Calculated properties

At the r2SCAN+rVV10 level, a Ti5Al2C3 (0001) (R-3m)/BaMg2As2 (0001) (P-3m1) junction shows a shortest interatomic distance across the interface of 2.72 Å and a dipole potential step across the interface of 2.03 eV.
According to r2SCAN+rVV10, a ZrPtGe (100) (Pnma)/CaZrO3 (001) (Pnma) junction has a shortest interatomic distance across the interface of 2.13 Å and a dipole potential step across the interface of 1.32 eV.